crystal; system; method; remark; maximum of the total ionization cross section σ_ion(E) for electron collisions [Å²]
gaseous Sb(NHMe)3; name: tris(methylamido)antimony; binary-encounter-Bethe (BEB) theory on Hartree-Fock orbitals with an ωB97M-V threshold; this method missed its lab check; 19.8